Computed values

Within r2SCAN+rVV10, t-phase ZrO₂ (space group P42/nmc) with 3.12 cation% Ge and 3.12 cation% Sn (relaxed lattice parameters and positions (zero stress), one Zr₃₀GeSnO₆₄ SQS, no configurational averaging) is found to have an effective coordination number of germanium of 4.0, an average bond length of Ge of 1.792 Å, an effective coordination number of zirconium of 6.5, an average bond length of Zr of 2.148 Å, an effective coordination number of tin of 5.7 and an average bond length of Sn of 2.068 Å.